Simulation summary

crystal; symmetry; method; unscreened intraband plasma energy [eV]; lowest bare plasma energy over all polarisations [eV]; lowest plasmon excitation energy [eV]; αs (opaque sample) [%]; luminous transmittance of a 10 nm thick film [%]; hyperbolic spectral bandwidth Δ(ħω) [eV]
Ge1 Sc1 Te3; P2₁/m, No. 11; r2SCAN+rVV10; 2.31; 1.07; 16.69; 63; 39; 0.02
Al1 C2 Ge1 Nb4; P-6m2, No. 187; r2SCAN meta-GGA; 4.10; 1.85; 20.94; 45; 26; 0.00